Simulation summary

AlNi deposited on a-ZrO2
functional: r2SCAN with HSE06 band edges
remark: a learned potential made the glass; doubtful
Schottky barrier Φp: 4.02 eV

IrTa deposited on a-ZrO2
functional: r2SCAN with HSE06 band edges
remark: a learned potential made the glass; doubtful
Schottky barrier Φp: 3.80 eV

Nb3Ni deposited on a-HfO2
functional: r2SCAN with HSE06 band edges
remark: a learned potential made the glass; doubtful
Schottky barrier Φp: 4.07 eV

Nb3Hf deposited on a-ZrO2
functional: r2SCAN with HSE06 band edges
remark: a learned potential made the glass; doubtful
Schottky barrier Φp: 4.03 eV